* NiAs-type molybdenum mononitride, +1.8% [11-20]/[1-100] shear strain: DFT-r2SCAN ⟨dNN⟩ 2.172 Å, minimum distance from N to its nearest neighbors 2.172 Å, longest N bond length in the first coordination shell 2.176 Å
* cubic AuSnSb (P2_13), (001) in-plane biaxial strain of +3%, no out-of-plane cell relaxation: DFT-r2SCAN ⟨dNN⟩ 2.822 Å, minimum distance from Sb to its nearest neighbors 2.818 Å, longest Sb bond length in the first coordination shell 2.923 Å
* C2GeSi (R3m), -3% biaxial strain in the (0001) plane, other dimensions held: r2SCAN+rVV10 ⟨dNN⟩ 1.830 Å, minimum distance from Si to its nearest neighbors 1.781 Å, longest Si bond length in the first coordination shell 1.832 Å
* RbCuGaF6 (P312): DFT-r2SCAN (remark: doubtful: two programs disagree under PBEsol) ⟨dNN⟩ 2.020 Å, mean distance between the gallium site and the 6 closest atoms 1.909 Å